A (0001) thin film of Fe3Co2 (parent-cubic {111} orientation, with a thickness of about 8 Å) was studied in PBEsol, where its density of electronic states g(E) within roughly 0.2 eV on either side of the Fermi level equals 0.871 states/eV per atom, its degree of spin polarisation around EF equals -68.26 % and its max. atomic spin moment ms equals 2.616 Bohr magnetons.

A sheet of tetragonal FeTe [P4/nmm] (3 layers) was studied in rev-vdW-DF2, where its density of electronic states g(E) within roughly 0.2 eV on either side of the Fermi level equals 0.685 states/eV per atom, its degree of spin polarisation around EF equals 13.00 % and its max. atomic spin moment ms equals 2.014 Bohr magnetons.

The (11-20) surface of Cd3SSe2 [P-3m1] (5.9 Å film) was studied in PBEsol, where its density of electronic states g(E) within roughly 0.2 eV on either side of the Fermi level equals 0.344 states/eV per atom.

a (10-10)-oriented SiC surface [P63/mmc, hexagonal] (t_film = 7.4 Å) was studied in PBEsol, where its density of electronic states g(E) within roughly 0.2 eV on either side of the Fermi level equals 0.424 states/eV per atom.